Simulation summary

Formula, Space group, System, Functional, Remark, Result
wurtzite GaN, P63mc, "Ge on Ga's site next to Mn on Ga's site, charge +1, spin 2, about C1 symmetry, nucleus: Mn with 4 N at 1.92 to 2.08 Å, part of the defect and with the most spin", HSE06, not checked against measurements, CQ(⁵⁵Mn) 94.2 MHz; EFG asymmetry parameter η 0.18
pre-reactive complex for the oxidative addition reaction CuI + H2O → CuH(OH)I in the gas phase, -, calculated as a singlet, ωB97X-D3(BJ), -, d(O–H) for the bond broken by the reaction 0.97 Å; Mayer bond order (MBO) of the O–H bond cleaved during the reaction 0.96; copper–oxygen distance for the bond that the reaction forms 1.99 Å; MBO(Cu–O) for the bond formed during the reaction 0.36; copper–hydrogen distance for the bond that the reaction forms 2.56 Å; MBO(Cu–H) for the bond formed during the reaction 0.00
NbN, Fm-3m, "in shear on (001) along [100], other stresses relaxed", r2SCAN, "in r2SCAN the structure is unstable, or nearly so, even before it's strained", shear-induced dilatation at 1.4% shear strain 0.0 %; shear-induced dilatation at 3.5% shear strain 0.0 %; shear-induced dilatation at 7% shear strain 0.0 %; shear-induced dilatation at 8.8% shear strain 0.0 %; shear-induced dilatation at 10.5% shear strain 0.0 %; shear-induced dilatation at 11% shear strain 0.0 %
AlN (P63mc) with Te on 1.39% of the N sites (6.7×10²⁰ cm⁻³), -, "periodic array of neutral dopants, at the undoped r2SCAN lattice, site symmetry m, no spin-orbit coupling", LAK on r²SCAN geometries, not checked against measurements; other states lie between the host-like edges, theoretical shift in bandgap energy from the undoped to the doped crystal (host-like band edges) 0.082 eV